DFT results

Task: estimate the AM05 result for La<sub>2</sub>Rh<sub>4</sub>NiAs<sub>3</sub> (lanthanum rhodium nickel arsenide) (C222, #21).
Answer: average DOS within approximately ±0.4 eV of the Fermi level 0.830 states/eV per atom, spin polarization P close to the Fermi level -5.38 % and largest local magnetic moment (spin contribution) 0.229 μB

Q: What does PBEsol give for a gallium dopant on a zinc site in Mg-Ag-Zn compound Mg<sub>5</sub>Ag<sub>5</sub>Zn<sub>2</sub> (C2/m, #12) (1-in-6 replacement)?
A: The average DOS within approximately ±0.4 eV of the Fermi level is 0.295 states/eV per atom.